First-principles data

[r2SCAN+rVV10] Ru(0001) (clean surface), reaction [C4H9S]* + AlCl3 → Cl* + [C4H9S]AlCl2 at a full inhibitor layer of butanethiol (bound by BuSH → C4H9S* + ½ H2; 5.7 per nm²), 1.57 nm² supercell: QTAIM charge of the reacting Ru atom at the transition state = 0.08 e, QTAIM charge of the reacting S atom at the transition state = -0.44 e, QTAIM charge of the reacting Al atom at the transition state = 2.42 e, QTAIM charge of the reacting Cl atom at the transition state = -0.76 e